Calculated properties

Task: estimate the r2SCAN meta-GGA result for Ta₃C₂S₂ (space group R-3m).
Answer: formation enthalpy -0.9 eV per atom

Q: What does r2SCAN+rVV10 give for Y₆Ru₂N₃ (space group P4/mmm)?
A: The formation enthalpy is -1.2 eV per atom.

Task: estimate the r2SCAN meta-GGA result for Ti(SeO₃)₂ (space group P-3).
Answer: formation enthalpy -1.6 eV per atom

Q: What does r2SCAN meta-GGA give for Mg2TiB6 (space group P6/mmm)?
A: The formation enthalpy is -0.5 eV per atom.

Task: estimate the HSE06 hybrid DFT result for delafossite LuAgO₂.
Answer: formation enthalpy -2.3 eV per atom

Q: What does GGA-PBEsol give for Sc₃SnN (space group Pm-3m)?
A: The formation enthalpy is -1.3 eV per atom.

Q: What does r2SCAN meta-GGA give for Li₅Ta₅W₃O₂₄ (space group R3)?
A: The formation enthalpy is -2.7 eV per atom.

Task: estimate the r2SCAN meta-GGA result for CaMg₂Au (space group Pnma).
Answer: formation enthalpy -0.5 eV per atom

Q: What does r2SCAN meta-GGA give for Mg6SbPN2 (space group P4/mmm)?
A: The formation enthalpy is -0.8 eV per atom.

Q: What does r2SCAN+rVV10 give for Na₂Sb₂B₂O₇ (space group P-3m1)?
A: The formation enthalpy is -2.0 eV per atom.

Q: What does r2SCAN meta-GGA give for NaLa₂Si₂Te₂ (space group R-3m)?
A: The formation enthalpy is -1.2 eV per atom.

Q: What does r2SCAN meta-GGA give for Sc₂BeB₂C (space group P-6m2)?
A: The formation enthalpy is -0.7 eV per atom.

Task: estimate the r2SCAN meta-GGA result for scheelite-type strontium molybdate(VI).
Answer: formation enthalpy -2.8 eV per atom
When SrMoO4 (I41/a) is measured, the formation enthalpy is -370 kcal/mol (298 K).

Task: estimate the r2SCAN meta-GGA result for TaRhGe (space group Pnma).
Answer: formation enthalpy -0.6 eV per atom

Task: estimate the r2SCAN meta-GGA result for NaLiW2N2F8 (space group P1).
Answer: formation enthalpy -2.4 eV per atom

Q: What does r2SCAN meta-GGA give for ScNbO4 (space group C2)?
A: The formation enthalpy is -3.3 eV per atom.

Task: estimate the r2SCAN+D3 result for Sb2OF4 (space group Cm).
Answer: formation enthalpy -2.2 eV per atom

Task: estimate the r2SCAN meta-GGA result for TiCoSi (space group P-62m).
Answer: formation enthalpy -0.7 eV per atom

Task: estimate the r2SCAN meta-GGA result for CaCu₂H₄ (space group P4/mmm).
Answer: formation enthalpy -0.1 eV per atom

Task: estimate the r2SCAN meta-GGA result for Cs₄SnSiP₄ (space group I222).
Answer: formation enthalpy -0.6 eV per atom

Q: What does r2SCAN meta-GGA give for ThAuSi (space group I4₁md)?
A: The formation enthalpy is -0.8 eV per atom.

Q: What does r2SCAN meta-GGA give for Li₅Zn₄ (space group P-3m1)?
A: The formation enthalpy is -0.2 eV per atom.

Q: What does r2SCAN+rVV10 give for Tl₂SrCl₄ (space group Amm2)?
A: The formation enthalpy is -1.9 eV per atom.

Q: What does r2SCAN+rVV10 give for Mg₅Zn₃Ta₄O₁₈ (space group P3)?
A: The formation enthalpy is -2.8 eV per atom.

Task: estimate the r2SCAN meta-GGA result for Cu2SbS4 (space group P-3m1).
Answer: formation enthalpy -0.3 eV per atom

Task: estimate the GGA-PBEsol result for LiRu2B2 (space group P4/mbm).
Answer: formation enthalpy -0.3 eV per atom

Task: estimate the DFT-LDA result for Sc₂TcIn (space group Fm-3m).
Answer: formation enthalpy -0.4 eV per atom

Q: What does GGA-PBEsol give for Sc₃OsC₄ (space group Immm)?
A: The formation enthalpy is -0.5 eV per atom.

Q: What does r2SCAN meta-GGA give for PbBr₂O₄ (space group Fddd)?
A: The formation enthalpy is -0.2 eV per atom.

Q: What does r2SCAN+rVV10 give for IF₃ (iodine(III) fluoride) (space group Cmcm)?
A: The formation enthalpy is -1.4 eV per atom.

Task: estimate the GGA-PBEsol result for LaPd₅ (space group P6/mmm).
Answer: formation enthalpy -0.6 eV per atom

Task: estimate the r2SCAN meta-GGA result for Ta₂AuBe₂ (space group Immm).
Answer: formation enthalpy -0.2 eV per atom